Calculated properties

We ran r2SCAN+rVV10 on the cubic YZn(110)/trigonal CaO2H2(0001) interface (remark: this method failed a lab check: work of separation) and found that its work of separation is 0.974 J m-2.
When Cmcm HfTe5(010) on Fd-3m Ge(111) is calculated with r2SCAN+rVV10 (remark: this method failed a lab check: work of separation), the work of separation is 0.578 J m-2.
We ran r2SCAN+rVV10 on the trigonal NiTe2(0001)/CsCl-type TmTl(111) interface and found that its work of separation is 1.94 J m-2, its minimum atom–atom distance between film and substrate is 2.90 Å and its work function difference (NiTe2 minus TmTl) is 1.64 eV.
We ran r2SCAN+rVV10 on Fm-3m LaTe(100) on F-43m GaAs(100) (remark: this method failed a lab check: work of separation) and found that its work of separation is 1.03 J m-2.
We ran r2SCAN+rVV10 on the monoclinic ZrSe3(001)/hexagonal CuScO2(11-20) interface and found that its work of separation is 0.458 J m-2, its minimum atom–atom distance between film and substrate is 2.93 Å and its interface dipole is 0.386 eV.
We ran r2SCAN+rVV10 on the hexagonal NdGa2(0001)/orthorhombic TiSi(001) interface and found that its work of separation is 2.21 J m-2, its minimum atom–atom distance between film and substrate is 2.50 Å and its work function difference (NdGa2 minus TiSi) is 0.350 eV.
When the pyrite-type RuTe2(100)/hexagonal BeO(11-20) interface is calculated with r2SCAN+rVV10, the work of separation is 0.387 J m-2, the minimum atom–atom distance between film and substrate is 2.90 Å and the interface dipole is -0.0561 eV.
We ran r2SCAN+rVV10 on the cubic GeTe(100)/hexagonal SrAgP(10-14) interface, coincidence cell 3 and found that its work of separation is 0.962 J m-2, its minimum atom–atom distance between film and substrate is 2.36 Å and its interface dipole is 0.988 eV.
We ran r2SCAN+rVV10 on the tetragonal ZnSnAs2(110)/rhombohedral AlF3(10-14) interface and found that its work of separation is 0.645 J m-2, its minimum atom–atom distance between film and substrate is 2.07 Å and its interface dipole is -1.82 eV.
We ran r2SCAN+rVV10 on the antifluorite Mg2Si(111)/orthorhombic MgB4(100) interface and found that its work of separation is 1.27 J m-2 and its minimum atom–atom distance between film and substrate is 2.51 Å.
We ran r2SCAN+rVV10 on the hexagonal Mg(0001)/cubic CaS(100) interface (remark: this method failed a lab check: work of separation) and found that its work of separation is 0.445 J m-2.
When the trigonal Sb2Te(0001)/monoclinic As2Te3(001) interface is calculated with r2SCAN+rVV10 (remark: this method failed a lab check: work of separation), the work of separation is 0.385 J m-2.
When the fcc Ag(110)/β-FeSi2(110) interface, coincidence cell 3 is calculated with r2SCAN+rVV10 (remark: this method failed a lab check: work of separation), the work of separation is 2.20 J m-2.
We ran r2SCAN+rVV10 on the cubic BP(110)/cubic CdSe(110) interface and found that its work of separation is 0.650 J m-2, its minimum atom–atom distance between film and substrate is 2.06 Å and its interface dipole is 0.0561 eV.
We ran r2SCAN+rVV10 on the C40 TaGe2(0001)/C40 NbGe2(0001) interface, coincidence cell 3 and found that its work of separation is 4.13 J m-2, its minimum atom–atom distance between film and substrate is 2.65 Å and its work function difference (TaGe2 minus NbGe2) is 0.221 eV.
When the Ruddlesden-Popper Ca3Ti2O7(100)/hexagonal PbI2(0001) [4H polytype] interface is calculated with r2SCAN+rVV10, the work of separation is 0.266 J m-2, the minimum atom–atom distance between film and substrate is 3.32 Å and the interface dipole is 0.0119 eV.
We ran r2SCAN+rVV10 on the orthorhombic OsP2(101)/tetragonal PrSF(001) interface and found that its work of separation is 1.31 J m-2, its minimum atom–atom distance between film and substrate is 2.63 Å and its interface dipole is 0.680 eV.
We ran r2SCAN+rVV10 on the cubic LaH2(111)/trigonal Ti6O(0001) interface and found that its work of separation is 2.35 J m-2, its minimum atom–atom distance between film and substrate is 1.97 Å and its work function difference (LaH2 minus Ti6O) is -1.85 eV.
When the hexagonal AlN(11-20)/orthorhombic BaSiN2(010) interface is calculated with r2SCAN+rVV10, the work of separation is 0.547 J m-2, the minimum atom–atom distance between film and substrate is 2.13 Å and the interface dipole is 2.09 eV.
When the cubic TaC(100)/fcc Ni(100) interface is calculated with r2SCAN+rVV10, the work of separation is 3.39 J m-2, the minimum atom–atom distance between film and substrate is 1.93 Å and the work function difference (TaC minus Ni) is -1.53 eV.
We ran r2SCAN+rVV10 on the monoclinic Zn2V2O7(021)/tetragonal CuGaS2(110) interface and found that its work of separation is 0.652 J m-2, its minimum atom–atom distance between film and substrate is 1.90 Å and its interface dipole is 0.438 eV.
We ran r2SCAN+rVV10 on the orthorhombic PtSi(101)/tetragonal CdZnTe2(100) [zincblende (110)] interface (remark: this method failed a lab check: work of separation) and found that its work of separation is 1.20 J m-2.
We ran r2SCAN+rVV10 on R3m BaTiO3(11-20) on P42/mnm SnO2(110), fit 4 and found that its work of separation is 1.70 J m-2, its minimum atom–atom distance between film and substrate is 2.02 Å and its interface dipole is -1.51 eV.
We ran r2SCAN+rVV10 on Pt(111)/ZrO2(101) (tetragonal zirconia structure) (remark: this method failed a lab check: a work of adhesion's change between two substrates) and found that its work of separation is 1.31 J m-2, its Wad (capped at 2γ_metal) is 1.31 J m-2 and its wetting angle is 112 degrees.